Computed values

As1 Ba2 Fr2 Sb1 [Pmma]
functional: r²SCAN
volumetric mass density: 5.03 g cm⁻³
E<sub>compound</sub> − E<sub>competing</sub> phases: 24 meV atom⁻¹

Ba2GaUO6 [Fm-3m]
functional: r²SCAN+U
largest site-resolved magnetic moment: 0.89 μ_B
μ<sub>0M</sub>: 0.00 T
E(lowest non-FM order) − E(FM): -1 meV per magnetic atom

Ba1 F1 P1 Ru1 [P4/nmm]
functional: GGA-PBE
calculated band gap: 0.00 eV

Eu2MgSi2 [P4/mbm]
functional: r²SCAN
volumetric mass density: 5.23 g cm⁻³
E<sub>compound</sub> − E<sub>competing</sub> phases: 52 meV atom⁻¹
cohesive energy per atom: 3.61 eV/atom
DOS at E<sub>F</sub>: 0.81 per eV per atom

CoAlWO6 [P312]
functional: r²SCAN
formation energy from the elements: -2.27 eV/atom

NaYSe2 [Fd-3m]
functional: GGA-PBE
atomic volume: 25.8 Å3/atom

AlB2-type TiB<sub>2</sub> [P6/mmm], without spin polarization
functional: r²SCAN
formation energy from the elements: -1.11 eV/atom
observed: TiB2 (P6/mmm): formation enthalpy -323.8 kJ/mol (298 K)

Y<sub>2</sub>CdS<sub>4</sub> thiospinel
functional: r²SCAN
rigidity modulus: 24 GPa
Young's modulus of elasticity: 65 GPa